We ran DFT (r2SCAN) on Ti₃Ni₂Rh (P2/m, No. 10) and found that its reflectance at 450 nm is 50 %, its reflectance at 550 nm is 46 %, its reflectance at 633 nm is 51 % and its reflectance at 650 nm is 52 %.
When VFe2Ir (P4/mmm) is calculated with DFT (r2SCAN), the reflectance at 450 nm is 64 %, the reflectance at 550 nm is 68 %, the reflectance at 633 nm is 66 % and the reflectance at 650 nm is 64 %.